{"formula": "wurtzite GaN with B on 16.7% of the cation sites", "case": "(0001) film at +3% biaxial strain, one quasi-random Ga40B8N48 cell", "xc": "r2SCAN", "remark": "not checked against measurements", "electromechanical coupling kt² [%]": 2.7}
{"formula": "wurtzite AlN containing 33.3 at.% yttrium relative to total cations", "case": "(0001) film, biaxial strain ε = -3%, one quasi-random cation arrangement in an Al32Y16N48 cell", "xc": "LDA", "remark": "the same calculation in r2SCAN+rVV10 missed its lab check", "electromechanical coupling kt² [%]": 6.6}
{"formula": "wurtzite GaN co-doped with Ca (12.5% of cation sites) and Hf (12.5% of cation sites)", "case": "cell and ions relaxed to zero stress, single Ga36Ca6Hf6N48 SQS cell", "xc": "r2SCAN+rVV10", "remark": "not checked against measurements", "electromechanical coupling kt² [%]": 6.3}
{"formula": "wurtzite AlN with Ca on 8.33% of the cation sites and O on 8.33% of the anion sites", "case": "stress-free, one quasi-random Al44Ca4N44O4 cell", "xc": "HSE06", "remark": "the same calculation in r2SCAN+rVV10 missed its lab check", "electromechanical coupling kt² [%]": 9.2}
{"formula": "wurtzite AlN co-doped with In (8.33% of cation sites) and La (8.33% of cation sites)", "case": "cell and ions relaxed to zero stress, single Al40In4La4N48 SQS cell", "xc": "r2SCAN+rVV10", "remark": "this method missed its lab check", "electromechanical coupling kt² [%]": 6.1}
{"formula": "wurtzite AlN co-doped with Sr (8.33% of cation sites) and Ti (8.33% of cation sites)", "case": "cell and ions relaxed to zero stress, single Al40Sr4Ti4N48 SQS cell", "xc": "LDA", "remark": "the same calculation in r2SCAN+rVV10 missed its lab check", "electromechanical coupling kt² [%]": 8.0}
{"formula": "wurtzite GaN containing 33.3 at.% yttrium relative to total cations", "case": "(0001) film, biaxial strain ε = -2%, one quasi-random cation arrangement in a Ga32Y16N48 cell", "xc": "LDA", "remark": "not checked against measurements", "electromechanical coupling kt² [%]": 5.9}
{"formula": "wurtzite GaN doped with Ti (18.8% of cation sites), charge-compensated by cation vacancies (6.25% of cation sites)", "case": "cell and ions relaxed to zero stress, single Ga36Ti9N48 SQS cell", "xc": "r2SCAN", "remark": "not checked against measurements", "electromechanical coupling kt² [%]": 2.9}
{"formula": "wurtzite AlN with Sc on 33.3% of the cation sites", "case": "stress-free, one quasi-random Al32Sc16N48 cell", "xc": "LDA", "remark": "the same calculation in r2SCAN+rVV10 missed its lab check", "electromechanical coupling kt² [%]": 26.4}
{"formula": "w-AlN with 8.33% B on the cation sublattice, ordered as complete columns parallel to c", "case": "Al44B4N48 supercell, zero stress", "xc": "r2SCAN", "remark": "the same calculation in r2SCAN+rVV10 missed its lab check", "electromechanical coupling kt² [%]": 5.9}
{"formula": "wurtzite BeO containing 50 at.% magnesium relative to total cations", "case": "cell and ions relaxed to zero stress, single Be24Mg24O48 SQS cell", "xc": "r2SCAN+rVV10", "remark": "not checked against measurements", "electromechanical coupling kt² [%]": 23.7}
{"formula": "wurtzite AlN with Gd on 41.7% of the cation sites", "case": "stress-free, one quasi-random Al28Gd20N48 cell", "xc": "LDA", "remark": "the same calculation in r2SCAN+rVV10 missed its lab check", "electromechanical coupling kt² [%]": 13.7}
{"formula": "wurtzite AlN co-doped with Ca (8.33% of cation sites) and Ti (8.33% of cation sites)", "case": "(0001) film, biaxial strain ε = +3%, one quasi-random cation arrangement in an Al40Ca4Ti4N48 cell", "xc": "PBEsol", "remark": "the same calculation in r2SCAN+rVV10 missed its lab check", "electromechanical coupling kt² [%]": 23.8}
{"formula": "wurtzite GaN co-doped with Zn (16.7% of cation sites) and Si (16.7% of cation sites)", "case": "(0001) film, biaxial strain ε = +2%, one quasi-random cation arrangement in a Ga32Zn8Si8N48 cell", "xc": "r2SCAN", "remark": "not checked against measurements", "electromechanical coupling kt² [%]": 2.5}
{"formula": "wurtzite AlN with Ca on 8.33% of the cation sites and Zr on 8.33% of the cation sites", "case": "(0001) film at 0% biaxial strain, one quasi-random Al40Ca4Zr4N48 cell", "xc": "r2SCAN+rVV10", "remark": "this method missed its lab check", "electromechanical coupling kt² [%]": 9.5}
{"formula": "wurtzite AlN containing 33.3 at.% scandium relative to total cations", "case": "(0001) film, biaxial strain ε = +3%, one quasi-random cation arrangement in an Al32Sc16N48 cell", "xc": "r2SCAN+rVV10", "remark": "this method missed its lab check; functionals disagree widely", "electromechanical coupling kt² [%]": 40.8}